{"formula": "KI3", "sg": "#62", "xc": "r2SCAN+rVV10", "volume per atom [Å^3/atom]": 40.6}
{"formula": "Be2NF", "sg": "R-3m", "xc": "DFT-r2SCAN", "density [g cm⁻³]": 2.84, "energy relative to competing phases [meV/atom]": 45, "cohesive energy (E_coh) [eV atom⁻¹]": 5.35}
{"formula": "ZrPdAuZn", "sg": "#129", "xc": "DFT-PBE", "calculated energy band gap [eV]": 0.00}
{"formula": "Li9Sn", "sg": "#88", "xc": "DFT-r2SCAN", "net magnetization [Bohr magnetons per atom]": 0.00}
{"formula": "Na2LaGdTe4", "sg": "R-3m", "xc": "r2SCAN+rVV10", "density [g cm⁻³]": 5.38, "energy relative to competing phases [meV/atom]": 5, "cohesive energy (E_coh) [eV atom⁻¹]": 4.19}
{"formula": "Co3Fe3O8", "sg": "#12", "xc": "DFT-r2SCAN", "noncollinear (NCL) energy gain ΔE vs. the lowest collinear (CL) state [meV per magnetic atom]": 0.0, "noncollinear stabilization energy with the crystal structure held fixed [meV per magnetic atom]": 0.0, "energy gain of noncoplanar order over the lowest coplanar or collinear state [meV per magnetic atom]": 0.0, "energy lowering from the trial's own spin structure to the most stable one found, whether collinear or non-collinear [meV per magnetic atom]": 0.0, "m_net per magnetic atom (spins free to rotate) [Bohr magnetons]": 0.20, "μ₀M (noncollinearity allowed) [T]": 0.08}
{"formula": "TaReOsSi", "sg": "#216", "xc": "DFT-r2SCAN", "volume per atom [Å^3/atom]": 14.5}
{"formula": "LiCrVO3", "sg": "C2", "xc": "r2SCAN+U", "density [g cm⁻³]": 4.77, "energy relative to competing phases [meV/atom]": 12}